First-principles data

formula & system & method & remark & initial-state chemical shift of the O 1s binding energy from its mean in the defect-free film [eV] & initial-state ΔBE(O 1s) vs. the same atom without the defect [eV] \\
\hline
amorphous In-Ga-Zn-O (In:Ga:Zn = 1:3:6) & O atom (bonded to 1 In, 1 Ga and 2 Zn; 3.55 Å from the defect) at interstitial H (charge +1; as a hydroxyl; nearest metals Ga at 2.4 Å, In at 2.6 Å, In at 2.6 Å, Zn at 2.7 Å and Zn at 2.9 Å) & r2SCAN meta-GGA & not checked against measurements; a learned potential made the glass; without the cell's charged background, about 0.2 eV higher per unit of positive charge; with the core hole its sign may differ & 0.74 & 0.38 \\